DFT results

rhombohedral lithium aluminum selenide LiAlSe2 (R3m)
functional: PBE+D3(BJ)
lowest zone-center optical phonon frequency (negative if imaginary): 55.94 cm-1

L12 PtCu3
functional: CHGNet 0.3.0 (machine-learned potential)
lowest zone-center optical phonon frequency (negative if imaginary): 89.08 cm-1

α-CdSO4 (Pmn21), -1.5% biaxial strain in the (001) plane
functional: PET-OMAD-S (machine-learned potential)
lowest zone-center optical phonon frequency (negative if imaginary): 63.52 cm-1

orthorhombic PtAgRhAl intermetallic (Pmmm)
functional: PET-OMat-S (machine-learned potential)
lowest zone-center optical phonon frequency (negative if imaginary): 77.85 cm-1

NiAs-type AlP (P63/mmc), +1% biaxial strain in the (0001) plane
functional: PBE
lowest zone-center optical phonon frequency (negative if imaginary): 175.8 cm-1

cubic WO3
functional: rVV10
lowest zone-center optical phonon frequency (negative if imaginary): -281.5 cm-1

Pb2SeTe (R-3m), -1% biaxial strain in the (0001) plane
functional: LDA
lowest zone-center optical phonon frequency (negative if imaginary): 29.75 cm-1

hexagonal ordered W0.5Mo0.5SSe (P-6m2), +0.5% equibiaxial strain in (0001)
functional: PBE+D3(BJ)
lowest zone-center optical phonon frequency (negative if imaginary): 29.47 cm-1